r²SCAN gives Ga₂Pt₂ZrSr [P3̄m1] a real part of the dielectric function at 633 nm of 5.3 and an optical dielectric constant (imaginary part, 633 nm) of 8.4.

r²SCAN gives Ca2PtGe3 [Fmmm] an optical absorption per unit volume of a small spherical particle in water between 400 and 700 nm of 12 μm²/μm³ and an optical absorption per unit volume of a small spherical particle in water between 700 and 1350 nm of 8.5 μm²/μm³.